Calculated properties

When InZr$_3$F$_{13}$ (P$\bar{3}$m1, no. 164) is calculated with r2SCAN+rVV10, the net moment is 0.0 μB/atom. We ran r2SCAN+U on LiMn$_2$O$_4$ (Imma, no. 74) (remark: the magnetic order is undecided) and found that its magnetisation is 0.50 T and its lead of parallel spins over the best other order is -8 meV per magnetic atom. When NiMo$_2$N$_3$ (P$\bar{3}$1m, no. 162) is calculated with r²SCAN, the volume is 10 Å³/atom. When Fr$_4$SnTe$_4$ (I$\bar{4}$2m, no. 121) is calculated with the RPA on the volume (on r2SCAN's orbitals), the volume by the RPA is 51.64 Å³ per atom. Measurements on V2O5 (Pmmn) find a formation enthalpy of -1600 kJ/mol (298 K). We ran r2SCAN+U on beta-V2O5 (P21/m) and found that its energy of formation is -2.3 eV/atom. We ran r2SCAN+U on CoThCl$_6$ (C2/c, no. 15) (remark: the magnetic order is undecided) and found that its net moment is 0.4 μB/atom. We ran r2SCAN+rVV10 on CoInIrS$_4$ (P2/c, no. 13) and found that its density is 5.83 g/cm³, its energy above competing phases is 39 meV/atom and its cohesive energy is 4.50 eV/atom. We ran r²SCAN on VCr$_3$Ni$_3$ (Pm, no. 6) and found that its energy of formation is -0.1 eV/atom. We ran r²SCAN on SrV$_3$NSe$_4$ (P2/m, no. 10) and found that its density is 5.03 g/cm³, its energy above competing phases is 125 meV/atom, its cohesive energy is 4.67 eV/atom and its states at Fermi level is 0.09 per eV per atom. We ran r²SCAN on Li$_8$NbSe$_6$ (R$\bar{3}$, no. 148) and found that its energy of formation is -1.3 eV/atom. When Ti$_4$Mo$_2$Mn$_7$ (R$\bar{3}$m, no. 166) (no spin) is calculated with r²SCAN, the volume is 13 Å³/atom. We ran r²SCAN on the (31-1) surface of B4C (Cm) (remark: may be polar) and found that its surface energy is 3.2 J/m2. When Ge3Se4 (C2/m) is calculated with r2SCAN+rVV10, the volume is 27 Å³/atom. When Y$_2$Ti$_2$Si$_3$ (Pnma, no. 62) (no spin) is calculated with r²SCAN, the energy of formation is -0.8 eV/atom. We ran r2SCAN+rVV10 on LaGa$_3$O$_6$ (Pna2$_1$, no. 33) and found that its energy of formation is -2.5 eV/atom. We ran r²SCAN on the (01-12) surface of ZrCo3 (R-3m) and found that its work function is 4.0 eV.